[r²SCAN on HSE06 geometries] w-aluminium nitride, Cr_Al, charge 0, spin 3/2, about Cs symmetry, nucleus: Cr with 4 N at 1.95 to 1.98 Å, part of the defect and with the most spin (remark: transition-metal guests' couplings missed their lab check; the orbital term is left out, and may be large; in a test radical the isotropic part was over 25% off the all-electron value): Fermi contact hyperfine coupling of ⁵³Cr = 17.7 MHz, chromium-53 anisotropic hyperfine coupling T (A∥ = a_iso + 2T) = 3.80 MHz